crystal & space group & system & theory & remark & result \\
\hline
cubic CsPbBr$_{3}$(110) deposited on B$_{6}$P(10$\bar{1}$1) & - & - & r²SCAN+rVV10 with HSE06 band edges & this method missed its lab check & barrier height for holes going from the film to the substrate 0.06 eV; barrier height for electrons going from the substrate to the film -2.35 eV \\
Ge(SeO$_{3}$)$_{2}$ & #205 & substitutional Al on the Ge site (Al$_{Ge}$), at the allowed chemical potentials that minimize its formation energy & r²SCAN with HSE06 band edges & - & formation energy with the Fermi level at midgap 0.17 eV \\
Ca5Ge2As & I4/mcm & - & DFT-r2SCAN & - & calculated E$_{g}$^dir 0.48 eV \\
CaNbVIr$_{2}$ intermetallic & #119 & 193Ir Mössbauer spectrum & DFT-r2SCAN & - & quadrupole splitting ΔE$_{Q}$ of Ir -4.11 mm/s; main component V$_{zz}$ of the EFG tensor at Ir -26.6 ×10²¹ V/m²; electric field gradient asymmetry η at the iridium nucleus 0.08 \\
Cu2ZnSiTeSe3 & Cm & - & DFT-r2SCAN & - & 1D u$_{rms}$(Cu) at 298 K 0.126 Å; 1D u$_{rms}$(Zn) at 298 K 0.116 Å; 1D u$_{rms}$(Si) at 298 K 0.090 Å; 1D u$_{rms}$(Te) at 298 K 0.096 Å; 1D u$_{rms}$(Se) at 298 K 0.096 Å \\
Y$_{4}$PtIn$_{3}$ intermetallic & #123 & - & DFT-r2SCAN & - & main component V$_{zz}$ of the EFG tensor at Pt 3.98 ×10²¹ V/m²; electric field gradient asymmetry η at the platinum nucleus 0.00 \\
BaLa2O4 & Fd-3m & - & r²SCAN with HSE06 band edges & - & p-type pinning level above the valence band edge 1.13 eV; n-type doping limit below the CBM 0.47 eV \\
CaMg$_{2}$Ir intermetallic & #62 & - & DFT-r2SCAN & - & main component V$_{zz}$ of the EFG tensor at Ir 10.4 ×10²¹ V/m²; electric field gradient asymmetry η at the iridium nucleus 0.33; absolute value of the nuclear quadrupole coupling constant of iridium 205 MHz; frequency of the uppermost Ir NQR line 105 MHz \\
Ag$_{6}$Au$_{2}$Ga intermetallic & #12 & 197Au Mössbauer spectrum & DFT-r2SCAN & - & quadrupole splitting ΔE$_{Q}$ of Au -0.30 mm/s; main component V$_{zz}$ of the EFG tensor at Au -2.82 ×10²¹ V/m²; electric field gradient asymmetry η at the gold nucleus 0.12 \\
NiPt$_{5}$Ag$_{2}$ intermetallic & #139 & - & r²SCAN + SOC & - & orbital moment per Ni atom (M ∥ c) 0.034 μ_B; orbital contribution to the Ni magnetic moment with spins oriented along the a axis 0.027 μ_B \\
BaCoF$_{4}$ (barium cobalt fluoride) & #140 & - & DFT-HSE06 & - & calculated E$_{g}$^dir 4.79 eV \\
Ca$_{2}$IrInC (calcium iridium indium carbide) & #123 & 193Ir Mössbauer spectrum & DFT-r2SCAN & - & quadrupole splitting ΔE$_{Q}$ of Ir -10.83 mm/s; main component V$_{zz}$ of the EFG tensor at Ir -70.3 ×10²¹ V/m²; electric field gradient asymmetry η at the iridium nucleus 0.00 \\
FeRh$_{9}$Pt$_{2}$ intermetallic & #123 & - & r²SCAN + SOC & - & magnetocrystalline anisotropy constant -0.55 MJ/m³; magnetocrystalline energy -0.58 meV per magnetic atom \\
manganese aluminum germanide & #62 & - & r²SCAN + SOC & - & orbital contribution to the Mn magnetic moment with spins oriented along the a axis 0.019 μ_B; Mn orbital magnetic moment (spin quantization axis along b) 0.017 μ_B \\
Bi$_{2}$O$_{2}$Se(103) deposited on Sb$_{2}$Se$_{3}$(101) & - & - & r²SCAN+rVV10 with HSE06 band edges & this method missed its lab check & barrier height for electrons going from the substrate to the film -0.56 eV \\
IrZnGa4 & I4/mcm & 193Ir Mössbauer spectrum & DFT-r2SCAN & - & quadrupole splitting ΔE$_{Q}$ of Ir 0.15 mm/s \\
ErPtZn intermetallic & #62 & - & DFT-r2SCAN & - & main component V$_{zz}$ of the EFG tensor at Pt 25.8 ×10²¹ V/m²; electric field gradient asymmetry η at the platinum nucleus 0.79 \\
K$_{3}$Fe(PO$_{4}$)$_{2}$ & #164 & - & r²SCAN + SOC & - & magnetocrystalline anisotropy constant 0.023 MJ/m³; magnetocrystalline energy 0.027 meV per magnetic atom \\
MgHfF$_{6}$ (magnesium hafnium fluoride) & #148 & conduction electrons & HSE06 + SOC & - & peak τ-scaled power factor σS²/τ at 300 K 2.9 ×10¹⁰ W/(m K² s); peak τ-scaled power factor σS²/τ at 600 K 7.9 ×10¹⁰ W/(m K² s); peak τ-scaled power factor σS²/τ at 900 K 12 ×10¹⁰ W/(m K² s) \\
Au(001) on top of orthorhombic perovskite-structured YAlO$_{3}$(010) & - & - & r²SCAN+rVV10 with HSE06 band edges & - & Φ$_{Bn}$ 4.04 eV \\
ordered Rb$_{0.5}$K$_{1.5}$AuBi & #6 & 197Au Mössbauer spectrum & r²SCAN+rVV10 & - & quadrupole splitting ΔE$_{Q}$ of Au -4.58 mm/s; main component V$_{zz}$ of the EFG tensor at Au -43.2 ×10²¹ V/m²; electric field gradient asymmetry η at the gold nucleus 0.01 \\
VAlB$_{4}$ (vanadium aluminum boride) & #191 & - & DFT-r2SCAN & The state that began with all its spins parallel has lost its moments, and lies 20 meV per spin above this order in r2SCAN, which is far less than parallel spins do in the model. So its spins don't follow the model, and none of these values can be relied on & Néel transition temperature 254 K; mean-field ordering temperature 353 K; maximum spin-wave velocity 180 km/s \\
Co$_{3}$Ir intermetallic & #25 & - & DFT-r2SCAN & - & main component V$_{zz}$ of the EFG tensor at Ir 4.47 ×10²¹ V/m²; electric field gradient asymmetry η at the iridium nucleus 0.78; absolute value of the nuclear quadrupole coupling constant of iridium 88.2 MHz; frequency of the uppermost Ir NQR line 48.4 MHz \\
Y$_{6}$MnGa$_{2}$ intermetallic & #189 & - & r²SCAN + SOC & - & magnetocrystalline anisotropy constant -0.0001 MJ/m³; magnetocrystalline energy -0.0001 meV per magnetic atom \\
FeTi$_{3}$S$_{6}$ (iron titanium sulfide) & #148 & - & DFT-r2SCAN & - & spin-wave stiffness coefficient 830 meV Å²; magnetic exchange stiffness (A$_{ex}$) 4.3 pJ/m \\
FePdAgAu intermetallic & #99 & - & r²SCAN + SOC & - & magnetocrystalline anisotropy constant -1.20 MJ/m³; magnetocrystalline energy -0.46 meV per magnetic atom \\
Ti$_{3}$GeO$_{8}$ & #21 & - & DFT-r2SCAN & - & rms displacement of Ti along the a axis at 298 K 0.063 Å; √⟨u_b²⟩ of Ti at 298 K 0.062 Å; rms vibrational amplitude of titanium in the c direction at 298 K 0.063 Å; rms displacement of Ge along the a axis at 298 K 0.059 Å; √⟨u_b²⟩ of Ge at 298 K 0.058 Å; rms vibrational amplitude of germanium in the c direction at 298 K 0.059 Å \\
Ca2NbO4 & Pbam & - & DFT-r2SCAN & - & mean atoms-in-molecules (AIM) charge on Ca 1.56 e; mean atoms-in-molecules (AIM) charge on Nb 2.40 e; mean atoms-in-molecules (AIM) charge on O -1.38 e \\
trirutile zinc tantalate & - & substitutional W on the Ta site (W$_{Ta}$) & r²SCAN with HSE06 band edges & - & emission bandwidth at 300 K for hole capture by a center of charge 0 0.70 eV \\
BeCdGe$_{2}$P$_{4}$ & #82 & substitutional Mn on the Ge site (Mn$_{Ge}$), Wyckoff position 2d (0, 0.5, 0.75), growth conditions most favorable for the defect & r²SCAN with HSE06 band edges & - & formation energy with the Fermi level at midgap 0.97 eV \\
BaIrSn & P21/c & - & DFT-r2SCAN & - & main component V$_{zz}$ of the EFG tensor at Ir 30.0 ×10²¹ V/m²; electric field gradient asymmetry η at the iridium nucleus 0.47 \\
m-zirconium dioxide & - & - & DFT-r2SCAN & - & polaron mass for electrons 4.5 m_0 \\